Simulation summary

Zr2PdMn3Al2 (P3m1, no. 156)
functional: DFT (LDA)
computed band gap: 0.0 eV

Ru4Co2PtNi (Amm2)
functional: PET-OMat-S (machine-learned potential)
G_Hill: 106.7 GPa
aggregate Young's modulus Y (VRH): 278.3 GPa
νH: 0.304
longitudinal sound speed in the polycrystalline material: 5.522 km s⁻¹
aggregate shear-wave velocity VS: 2.931 km s⁻¹
Debye temperature derived from elastic moduli: 415.1 K

LaTaN2O (P3221)
functional: DFT-PBEsol
νH: 0.285
longitudinal sound speed in the polycrystalline material: 6.289 km s⁻¹
aggregate shear-wave velocity VS: 3.451 km s⁻¹
Debye temperature derived from elastic moduli: 486.0 K

V3Mo2 (R-3m, no. 166), +3% [11-20] uniaxial strain
functional: DFT (r2SCAN)
a-axis length: 4.260 Å
length of lattice vector c: 13.37 Å
density: 8.036 g/cc
average nearest-neighbor distance: 2.572 Å
smallest first-neighbour distance of vanadium: 2.567 Å
longest V bond length in the first coordination shell: 3.072 Å

Mo4W5 (C2/m), -1% biaxial strain in the (001) plane
functional: TM
computed band gap: 0.0 eV

SrHOBr (P63mc, no. 186)
functional: DFT-PBEsol
electron effective mass m*: 0.34 m_0

Mo2Se (P-3m1, no. 164)
functional: r2SCAN+rVV10
heat of formation: 0.2 eV per atom

Ag4Sn2BiSb (F222, no. 22)
functional: hybrid DFT (HSE06)
average DOS within approximately ±0.2 eV of the Fermi level: 0.387 states/eV per atom